Computed values

Crystal, Symmetry, Case, Functional, Remark, Result
cubic SbGaH6, Fm-3m, -, SevenNet-0 (machine-learned potential), -, formation energy 0.29 eV per atom
hexagonal NaNbS2, P-6m2, "biaxial ε∥ = -1%, (0001) plane", B1WC, -, "computed direct gap Eg,dir 2.243 eV"
MgIn2Se2Te2, C2, -, PET-MAD-S 1.6 (machine-learned potential), without LO-TO splitting, highest phonon wavenumber at q = 0 (without LO–TO splitting) 269 cm-1
MgHg4S2Se3, R3m, -0.75% biaxial strain in the (0001) plane, r²SCAN, -, lattice parameter along the a axis 4.235 angstrom; unit-cell parameter c 52.67 angstrom; mass density 6.866 g/cc; ⟨dNN⟩ 2.583 angstrom; distance from sulfur to the closest atom in its first coordination shell 2.522 angstrom; maximum distance from S to its first-shell neighbors 2.581 angstrom